Computed values

At the r2SCAN meta-GGA level, rhombohedral BaZr4(AsO4)6 in No. 148 shows an average energy of the polar longitudinal-optic modes of 53 meV. According to r2SCAN meta-GGA, monoclinic Sr2BiSbO6 in No. 12 has an average energy of the polar longitudinal-optic modes of 56 meV. At the r²SCAN+rVV10 and r²SCAN level, hexagonal BaSb in No. 187 shows an average energy of the polar longitudinal-optic modes of 15 meV.